[r2SCAN] rock-salt YS (Fm-3m), +1% uniaxial strain along [110]: density of states within about 0.2 eV of the Fermi level = 0.443 states/eV per atom, mean Fermi velocity = 8.928 10⁵ m/s, Drude plasma energy (mean over directions) = 6.860 eV, resistivity times mean free path, ρλ (mean over directions) = 10.04 10⁻¹⁶ Ω m², energy relative to the unstrained cell = 0.461 meV/atom, uniaxial stress, positive in tension = 0.765 GPa
[PBE] TiTaGe2 (R-3m): density of states within about 0.2 eV of the Fermi level = 0.614 states/eV per atom, mean Fermi velocity = 4.003 10⁵ m/s, shear modulus (Hill average) = 51.45 GPa, Young's modulus (Hill average) = 136.2 GPa, elastic constant C11 = 196.1 GPa, elastic constant C12 = 76.09 GPa